Simulation summary

A sheet of Mo3SnTe8 (+2.4% biaxial strain in its plane) was studied in DFT-LDA (remark: doubtful), where its WF equals 4.8 eV.

SrMgSe$_2$ [R$\bar{3}$m, #166] was studied in PET-OMat-S+D3(BJ) (machine-learned potential), where its VRH shear modulus G equals 30.65 GPa, its polycrystalline Young's modulus (Hill) equals 77.38 GPa, its elastic stiffness constant C$_{11}$ equals 90.06 GPa, its elastic stiffness constant C$_{12}$ equals 36.79 GPa, its elastic stiffness constant C$_{13}$ equals 35.33 GPa and its elastic stiffness constant C$_{33}$ equals 93.12 GPa.

BiPbO$_2$ [P6$_3$/mmc, #194] was studied in TPSS, where its electronic DOS in a window of about ±0.2 eV centered on the Fermi energy equals 0.492 states/eV per atom.

Within GGA-PBEsol, ZrSi3O8 [C2/m] (remark: doubtful: it includes the strain energy of another functional's geometry) is found to have a ΔH$_f$ of -2.8 eV atom⁻¹.

Within GGA-PBE, PtPdCl$_8$ [Imm2, #44] is found to have a ΔH$_f$ of -0.3 eV atom⁻¹.

Be$_3$Hg$_2$ZnTe$_6$ [P3m1, #156] was studied in HSE06 hybrid DFT, where its computed direct band gap equals 1.365 eV.

Within PBEsol+D3(BJ), CdInGaSe$_4$ [P222, #16] is found to have an atomic volume of 26 Å³ per atom.

Sc$_2$GaAlO$_6$ [Cm, #8] was studied in GGA-PBE, where its average electron effective mass equals 1.27 m0.